First-principles data

NaNdVO4 (P-421m, No. 113) was studied in r2SCAN+U, where its volumetric mass density equals 5.36 g/cm³.
europium sulphide (EuS) (Pm-3m, No. 221) was studied in r2SCAN+U, with Eu²⁺ and U = 5 eV, where its position of the lowest unoccupied 4f level (r2SCAN+U) equals 9.1 eV and its uppermost filled 4f level position calculated with r2SCAN + Hubbard U equals -1.1 eV.
Within DFT (r2SCAN), CsPt4Si4 (I4/m, No. 87) is found to have an incompressibility of 105 GPa.
technetium(III) bromide (TcBr3) (P63/mcm, No. 193) was studied in r2SCAN+rVV10, where its maximum on-site magnetic moment equals 1.46 μ_B and its spontaneous magnetization equals 0.00 T.